According to r2SCAN, cubic GaIrRuSc in No. 216 has an unscreened Drude plasma frequency ħω_p of 4.82 eV, an energy of the lowest plasmon mode of 15.03 eV, a solar-weighted absorptance of an optically thick sample of 47 %, a luminous transmittance T_lum for a 10 nm thin film of 26 % and an absorptive part ε_2 of the interband dielectric function averaged from 800 to 2500 nm of 23.